Compound & Symmetry & Case & Theory & Remark & Result \\
\hline
Al3 Ce1 & - & slab cut parallel to the (111) plane, ~10 Å thick & LDA & - & work function 3.59 eV \\
trigonal C2 Mo1 Si1(11-20) surface & P3m1 & t_film = 4.6 Å & LDA & - & density of states within about 0.2 eV of the Fermi level 0.504 states/eV per atom \\
tetragonal Br3 Cs1 Pb1(100) surface & I4/mcm & t_film = 8.1 Å & PBEsol & - & surface energy 0.12 J/m2 \\
tetragonal Bi1 Nb1 O8 Si2 & I-4m2 & F_{O} (2-fold site), site fraction 1/24 & PBE & doubtful: it includes the strain energy of another functional's geometry & substitution energy 0.16 eV \\
triclinic P1 Sb3 Sn2 Zn2 & P1 & - & r²SCAN & - & volume 29.1 Å³/atom \\
trigonal Al3 As8 Ga4 In1 & P3m1 & - & PET-MAD-S 1.6 (machine-learned potential) & - & bulk modulus 65 GPa \\
BiSbSe3 & Cc & (010) surface, 7.5 Å film & PBE & - & electron affinity 3.81 eV \\
TaTeF2 & P4/mmm & neutral F vacancy, 32-atom cell & PBEsol & - & mean outward shift of the defect site's first shell of neighbours -0.766 Å; largest shift of a host atom 0.766 Å \\
tetragonal Hf1 O6 Pb2 Ti1 & I4mm & Bi_{Pb}, Bi doping level: 12.5% & PBE & doubtful: the moment doesn't fit the electron count, so bands are partly filled on this k-mesh & net spin moment of the cell 0.704 μB; largest spin moment on one atom 0.194 μB \\
orthorhombic Ge3 Hf3 N4 O6 & Amm2 & - & MACE-MPA-0+D3(BJ) (machine-learned potential) & - & shear modulus (Hill average) 65.47 GPa; Young's modulus (Hill average) 171.4 GPa; highest zone-centre vibration of the computed cell 708.1 cm⁻¹; Poisson's ratio (Hill average) 0.309; longitudinal speed of sound in a polycrystal 5.628 km/s; transverse speed of sound in a polycrystal 2.959 km/s \\
triclinic Ge1 Mg1 N4 Si1 Zn1 & P1 & - & PBEsol+D3 & doubtful: it includes the strain energy of another functional's geometry & energy of mixing from Mg2GeSiN4 and Zn2GeSiN4 in the Pc structure -1.555 meV/atom \\
4H-Ag(0001) surface & - & t_film = 12.1 Å & PBE & - & mean distance to the nearest neighbour 2.917 Å; distance between the film's outermost nuclei 9.647 Å; shortest distance between two atoms 2.917 Å \\
trigonal Ge3 S1 Se1 Te1(11-20) surface & P3m1 & t_film = 4.0 Å & HSE06 & doubtful: the cells may differ in a second way, such as a distortion that only some of them made, so their differences needn't come from the stated change & calculated band gap 1.58 eV \\
Ge3Sn2SiN8 & Pm & - & LDA & - & hole mass (harmonic mean over directions) 1.748 m_e \\
orthorhombic Pd1 Pt1 Si2 & Pmc21 & - & SevenNet-0 (machine-learned potential) & - & volume 15.3 Å³/atom \\
cubic Ag3 Ni1(111) surface & Pm-3m & t_film = 11.3 Å & PBE & - & work function 4.65 eV \\
VTaSe4 & P-6m2 & neutral V-on-Ta antisite, under -0.8% of biaxial strain in the (0001) plane, 24-atom cell, from the pure elements & LDA & doubtful: it includes the strain energy of another functional's geometry & formation energy 0.39 eV \\
trigonal C2 Si1 V1 & P3m1 & - & r²SCAN & - & lattice constant a 3.115 Å; lattice constant c 10.37 Å \\
hexagonal Ag3 Pd1 & P-6m2 & - & PBEsol & - & formation energy -0.02 eV/atom \\
InCu3O2 & P2 & (100) surface, 13.7 Å film & PBE & - & work function 4.04 eV \\
rhombohedral Fe1 Lu1 O4 V1 & R3m & - & PBE & - & lattice constant a 3.386 Å; lattice constant c 26.00 Å \\
LiCu2P2 & I4/mmm & S substituting for P, 10% S & PBEsol & - & density of states within about 0.4 eV of the Fermi level 0.200 states/eV per atom \\
layered hexagonal AlN & - & neutral Vac_{N}, 32-atom supercell & PBE & doubtful & net spin moment of the cell 0.125 μB; largest spin moment on one atom 0.004 μB \\
rutile VO2 & P42/mnm & (001) surface, 7.0 Å film & WC & doubtful: it includes the strain energy of another functional's geometry & surface energy 1.50 J/m2 \\